According to DFT (PBEsol), a cobalt substitutional on ruthenium in RuCuAl3 (space group I4mm) (substitution level 1/5) has a lattice constant a of 3.108 Å, a length of lattice vector c of 13.89 Å, a ⟨d_NN⟩ (dopant site, 14-fold coordination) of 2.745 Å and a change in average atomic volume of -0.666 %.
At the r2SCAN meta-GGA level, LaCoC (space group P21/c) shows a lattice constant a of 5.333 Å, a cell parameter along the b axis of 6.250 Å, a length of lattice vector c of 6.501 Å, a density ρ of 7.457 g/cm3, a mean nearest-neighbour distance of 2.185 Å and a conventional-cell β of 120.4 deg.
According to r2SCAN+D3(BJ), HfVSe4 (space group P21/m) has a lattice constant a of 8.678 Å, a cell parameter along the b axis of 3.580 Å, a length of lattice vector c of 8.806 Å, a density ρ of 6.620 g/cm3, a mean nearest-neighbour distance of 2.543 Å and a conventional-cell β of 90.26 deg.
At the DFT (PBEsol) level, Li substituting for Hf in cotunnite HfO2 (space group Pnma) (1 in 8) shows a lattice constant a of 5.538 Å, a cell parameter along the b axis of 3.264 Å, a length of lattice vector c of 6.472 Å, a ⟨d_NN⟩ (dopant site, 9-fold coordination) of 2.348 Å and a change in average atomic volume of -0.421 %.
At the DFT (PBEsol) level, Au substituting for Co in FeCoHfSi2 (space group I-4m2) (1 in 5) shows a lattice constant a of 3.765 Å, a length of lattice vector c of 9.468 Å, a ⟨d_NN⟩ (dopant site, 4-fold coordination) of 2.388 Å and a change in average atomic volume of 2.411 %.
At the r2SCAN meta-GGA level, a copper substitutional on silicon in CsCl-type ruthenium monosilicide (space group Pm-3m) (substitution level 1/16) shows a lattice constant a of 2.912 Å, a ⟨d_NN⟩ (dopant site, 8-fold coordination) of 2.578 Å and a change in average atomic volume of -0.176 %.
According to r2SCAN meta-GGA, In3GaP3As (space group Amm2) has a lattice constant a of 4.137 Å, a cell parameter along the b axis of 8.253 Å and a length of lattice vector c of 11.71 Å.
According to r2SCAN meta-GGA, Au substituting for Ag (site 1 of 3) in Ag6Cu (space group I4/mmm) (1 in 30) has a lattice constant a of 2.897 Å, a length of lattice vector c of 27.43 Å, a ⟨d_NN⟩ (dopant site, 12-fold coordination) of 2.900 Å and a change in average atomic volume of 0.054 %.
At the r2SCAN meta-GGA level, a cobalt substitutional on ruthenium (next to 1 In, 7 Nb and 6 Ru) in Nb3Ru4In (space group R-3m) (substitution level 1/16) shows a lattice constant a of 4.452 Å, a length of lattice vector c of 22.12 Å, a ⟨d_NN⟩ (dopant site, 14-fold coordination) of 2.941 Å and a change in average atomic volume of -0.393 %.
At the r2SCAN+D3(BJ) level, Bi substituting for Sn in NbV2Sn2S10 (space group P-3m1) (1 in 6) shows a lattice constant a of 3.487 Å, a length of lattice vector c of 28.99 Å, a ⟨d_NN⟩ (dopant site, 6-fold coordination) of 2.646 Å and a change in average atomic volume of 1.135 %.
At the r2SCAN meta-GGA level, PtAu4Ag (space group Cmc21) shows a lattice constant a of 2.877 Å, a cell parameter along the b axis of 14.87 Å, a length of lattice vector c of 9.572 Å, a density ρ of 17.70 g/cm3, a mean nearest-neighbour distance of 2.843 Å and a shortest interatomic distance of 2.834 Å.
According to r2SCAN+D3(BJ), an arsenic substitutional on selenium (next to 3 Ta) in TaMoS3Se (space group P3m1) (substitution level 1/6) has a lattice constant a of 3.274 Å, a length of lattice vector c of 24.93 Å, a ⟨d_NN⟩ (dopant site, 3-fold coordination) of 2.612 Å and a change in average atomic volume of -0.203 %.